First-principles data

Mn3Si (space group Fm-3m), -0.5% uniaxial strain along [111] by PBEsol (remark: doubtful) → D(E) averaged from about 0.2 eV below to about 0.2 eV above E_F 0.991 states/eV per atom, average Fermi velocity 1.802 10⁵ m/s, degree of spin polarisation around E_F 72.60 %, max. atomic spin moment m_s 2.223 μB, magnetocrystalline anisotropy energy (positive for an easy axis) 0.001 meV per atom, MCA energy density (+ easy axis, − easy plane) 0.021 MJ/m³ [measured: unstrained Mn3Si (D0_3, Fm-3m): ordered moment 0.19 μB (for Mn, 4.2 K, B/D sites)]